r2SCAN ΔSCF on HSE06 geometries predicts that an O atom (bonded to 3 Hf at 2.08 to 2.39 Å; 5.2 Å into the amorphous HfO2 from the SiO2/HfO2 interface nearest the channel's upper face) in a stack of HfO₂/SiO₂/Si(110) (remark: atoms' shifts narrowly missed their lab check; one small model of the interface; includes this model's interface dipole) has an O 1s core-level shift relative to the mean binding energy inside the amorphous SiO₂ on the channel's top face of -1.74 eV.